- WSSe, sheet, two layers, parallel, S over a hollow: LDA (remark: doubtful) electron affinity 3.60 eV
- molybdenum ditelluride, 2D slab: r²SCAN+rVV10 electron affinity 3.82 eV
- SnSiCS, sheet, two layers, turned 180°, Sn over Sn: PBE+D3(BJ) (remark: doubtful) electron affinity 3.66 eV
- InGaS2, sheet, two layers, turned 180°, S over In: HSE06 (remark: doubtful) electron affinity 4.42 eV
- WS2, sheet, two layers, turned 180°, S over S: PBEsol electron affinity 3.90 eV
- bismuth(III) telluride, 2D slab, double layer, interlayer rotation 180°, Te–Te eclipsed across the interface: RPBE+D3 electron affinity 4.17 eV
- Ge2SbBiSe5, sheet, two layers, parallel, Se over Sb: LDA (remark: doubtful) electron affinity 5.02 eV
- GeBiSbTe4, sheet, two layers, turned 180°, Te over a deeper Te: HSE06 (remark: doubtful) electron affinity 5.27 eV
- platinum(IV) sulfide, 2D slab: LDA electron affinity 4.82 eV
- indium monotelluride, 2D slab: r²SCAN+rVV10 electron affinity 3.75 eV
- BiScSe2Te, 2D slab: LDA (remark: doubtful) electron affinity 5.01 eV
- indium monoselenide, 2D slab, double layer, interlayer rotation 180°, Se–Se eclipsed across the interface: PBE+D4 electron affinity 4.53 eV